{"formula": "amorphous indium zinc oxide with an atomic In:Zn ratio of 1:1", "case": "O atom (bonded to 3 In and 1 Zn; to 2 In and 1 Zn without the defect; 3.54 Å from the defect) at an O vacancy holding one H (charge -1; as H on metal; the missing O was bonded to 1 In and 3 Zn; nearest metals Zn at 2.2 Å, Zn at 2.2 Å, Zn at 2.2 Å, In at 2.3 Å and Zn at 2.7 Å)", "xc": "HSE06 on r2SCAN geometries", "remark": "such values missed their lab check; a learned potential made the glass; it may ionize in a larger cell; metals trap two of the electrons, and in HSE06 such forms are almost never as stable as charge +1", "¹⁷O quadrupolar coupling constant C_Q [MHz]": 2.76}
{"formula": "diamond cubic Si", "sg": "Fd-3m", "case": "Au on Si's site next to interstitial Na, net spin 1 μB at charge +1 and 0 μB at charge 0", "xc": "HISS", "remark": "the spin is unsure; such values missed their lab check", "full width at half maximum of the emission band at 0 K for electron capture at charge +1 [eV]": 0.13, "emission FWHM at 0 K for hole capture in charge state 0 [eV]": 0.13}